Calculated properties

Task: estimate the r²SCAN result for SrCu4As2 (R-3m).
Answer: abs. cross section per particle volume (small sphere in water, 400–700 nm) 15 μm²/μm³ and abs. cross section per particle volume (small sphere in water, 700–1350 nm) 2.8 μm²/μm³

Q: What does r2SCAN+rVV10 give for NpO2Br (P2_1/m)?
A: The conduction-band effective mass is 4.10 m_e.

Task: estimate the HSE result for K5H3F2 (C2/m).
Answer: calculated minimum vertical gap between the valence and conduction bands 5.21 eV and calculated band gap with SOC 5.02 eV

Task: estimate the r²SCAN result for AuPt2Ba2 (C2/c).
Answer: average volume per atom 26.0 A^3/atom

Q: What does r²SCAN give for recoil-free γ-ray resonance absorption by tin-119 in η-Sn4Au (Ccce)?
A: The δ(Sn) relative to CaSnO3 or SnO2 is 2.65 mm/s, the Sn Mössbauer ΔEQ is -0.37 mm/s, the electric field gradient (EFG) Vzz at tin nuclei is 4.00 ×10²¹ V/m² and the asymmetry parameter η of the Sn EFG tensor is 0.80.

Q: What does r²SCAN give for KFeS2 (C2/c)?
A: The electric field gradient (EFG) Vzz at sulfur nuclei is -5.02 ×10²¹ V/m², the asymmetry parameter η of the S EFG tensor is 0.24, the magnitude of the S quadrupole coupling constant is 8.42 MHz and the position of the highest-frequency peak in the sulfur NQR spectrum is 4.25 MHz.

Task: estimate the r2SCAN+rVV10 result for C13H8ClF2NO (P-1).
Answer: magnitude of the N quadrupole coupling constant 3.43 MHz, position of the highest-frequency peak in the nitrogen NQR spectrum 2.89 MHz, electric field gradient (EFG) Vzz at chlorine nuclei 36.4 ×10²¹ V/m², asymmetry parameter η of the Cl EFG tensor 0.13, magnitude of the Cl quadrupole coupling constant 71.8 MHz and position of the highest-frequency peak in the chlorine NQR spectrum 36.0 MHz

Q: What does r²SCAN give for Rh2ZnIn (P4/mmm)?
A: The average Bader volume of Rh is 17.2 Å^3, the average Bader volume of Zn is 11.4 Å^3 and the average Bader volume of In is 13.9 Å^3.

Task: estimate the r²SCAN result for Sc4O (Pm-3m) (remark: metallic, and in good metals electrons carry most of the heat).
Answer: bulk/shear modulus ratio 1.66, longitudinal speed of sound 6.66 km s⁻¹, sound velocity vT (shear mode) 3.85 km s⁻¹, average speed of sound 4.27 km s⁻¹, TD 476 K and amorphous limit of the lattice thermal conductivity 1.1 W m-1 K-1

Q: What does r2SCAN+U give for TiMnO4 (P2/c)?
A: The bulk/shear modulus ratio is 1.90, the longitudinal speed of sound is 9.04 km s⁻¹, the sound velocity vT (shear mode) is 5.03 km s⁻¹, the average speed of sound is 5.60 km s⁻¹, the TD is 781 K and the amorphous limit of the lattice thermal conductivity is 2.3 W m-1 K-1.

Task: estimate the r²SCAN result for orthorhombic PtSi.
Answer: partial DOS of Pt 5d states at EF per eV and Pt atom 0.18 and partial DOS of Si 3p states at EF per eV and Si atom 0.16

Task: estimate the r²SCAN result for Sr2Ba7 (P-62m).
Answer: heat of formation -0.01 eV per atom

Task: estimate the r²SCAN result for Y3Pd2Al9 (Immm).
Answer: real part of the dielectric function at 633 nm 1.4 and ε″(633 nm) 27

Task: estimate the r²SCAN result for Ti9ZnBi2 (P4/mmm).
Answer: density of states at the Fermi level 0.83 per eV per atom

Task: estimate the r²SCAN result for Ga2PdHf (Cmcm).
Answer: L* 77, CIELAB a* (+ red, − green) 2, b* (CIELAB color) 2 and colour coordinate C* (CIELAB) 3

Q: What does r²SCAN give for InMgNa2 (F-43m)?
A: The free-carrier plasma energy without interband screening is 5.00 eV, the ħω of the lowest plasmon is 9.63 eV, the quasi-static Q_LSPR (−ε1/ε2) at 633 nm is 0.35, the percentage of solar radiation absorbed by an opaque slab is 35 %, the light transmittance τv of a 10 nm layer is 18 % and the interband ε2 averaged over 800–2500 nm is 13.

Q: What does r2SCAN+U+rVV10 give for NiCuCs2Cl6 (I4/mmm)?
A: The magnetization M is 0.00 Bohr magnetons per atom.

Task: estimate the r²SCAN result for 6H-TcBaO3.
Answer: magnetization M 0.00 Bohr magnetons per atom

Q: What does r²SCAN give for Ni3MnSr2Ge4 (P-4m2)?
A: The shear modulus G is 45.1 GPa, the Young's modulus E is 115 GPa, the Poisson ratio is 0.28, the calculated density is 6.47 g/cc, the bulk modulus of elasticity is 85.7 GPa and the AU is 0.58.

Q: What does r²SCAN give for GaMnGe (P4/nmm)?
A: The partial DOS of Mn 3d states at EF per eV and Mn atom is 0.70, the partial DOS of Ga 4s states at EF per eV and Ga atom is 0.083, the partial DOS of Ga 4p states at EF per eV and Ga atom is 0.25, the partial DOS of Ge 4s states at EF per eV and Ge atom is 0.028 and the partial DOS of Ge 4p states at EF per eV and Ge atom is 0.19.

Task: estimate the r2SCAN+rVV10 result for AuYTe2 (Ima2).
Answer: second-order elastic constant C11 112 GPa, second-order elastic constant C12 45.1 GPa, second-order elastic constant C13 26.3 GPa, second-order elastic constant C22 106 GPa, second-order elastic constant C23 28.2 GPa and second-order elastic constant C33 63.2 GPa

Task: estimate the r²SCAN result for WSrON2 (Pmc2_1).
Answer: average volume per atom 13.0 A^3/atom

Task: estimate the r2SCAN+rVV10 shifted to the HSE06 gap result for YZnInTe3 (Cmcm).
Answer: index of refraction along a at a wavelength of 589 nm 3.96, nb(589 nm) 3.78 and real part of the refractive index for E ∥ c at 589 nm 3.64

Q: What does r²SCAN give for ZnCa3O4 (Pmn2_1)?
A: The second-order elastic constant C11 is 137 GPa, the second-order elastic constant C12 is 108 GPa, the second-order elastic constant C13 is 57.8 GPa, the second-order elastic constant C22 is 136 GPa, the second-order elastic constant C23 is 58.1 GPa and the second-order elastic constant C33 is 144 GPa.

Task: estimate the r²SCAN result for Zr2RhPd (Pmc21).
Answer: electric field gradient (EFG) Vzz at rhodium nuclei 4.13 ×10²¹ V/m², asymmetry parameter η of the Rh EFG tensor 0.17, electric field gradient (EFG) Vzz at palladium nuclei 6.86 ×10²¹ V/m², asymmetry parameter η of the Pd EFG tensor 0.13, magnitude of the Pd quadrupole coupling constant 109 MHz and position of the highest-frequency peak in the palladium NQR spectrum 32.7 MHz

Q: What does r²SCAN give for MgAg5S4 (Immm)?
A: The interband contribution to ε2 at 3 eV is 3.9 and the interband contribution to ε2 at 5 eV is 8.0.

Task: estimate the r²SCAN result for Rh6PtZn (C2/m).
Answer: mean Bader charge on rhodium atoms -0.03 e, mean Bader charge on platinum atoms -0.31 e and mean Bader charge on zinc atoms 0.51 e

Q: What does r²SCAN give for SnPt2Mg2 (Immm)?
A: The optical reflectivity R at 450 nm is 38 %, the optical reflectivity R at 550 nm is 49 %, the optical reflectivity R at 633 nm is 56 % and the optical reflectivity R at 650 nm is 56 %.

Task: estimate the r²SCAN result for CoMoHf2 (P4/mmm).
Answer: interband contribution to ε2 at 0.5 eV 63, interband contribution to ε2 at 0.75 eV 57, interband contribution to ε2 at 1 eV 41, interband contribution to ε2 at 1.25 eV 30, interband contribution to ε2 at 1.5 eV 24 and interband contribution to ε2 at 2 eV 19

Task: estimate the r²SCAN result for Zn7Ir5Ca (Imm2).
Answer: spectral width of the hyperbolic regime 0.00 eV and interband ε2 averaged over 800–2500 nm 47

Task: estimate the r2SCAN+U result for CeSrO2Br (Cmc2_1).
Answer: Ce–O nearest-neighbor distance 2.25 Å, Sr–O nearest-neighbor distance 2.42 Å and Sr–Br nearest-neighbor distance 3.49 Å

Task: estimate the r2SCAN+U result for Co6OF11 (C2).
Answer: average volume per atom 11.5 A^3/atom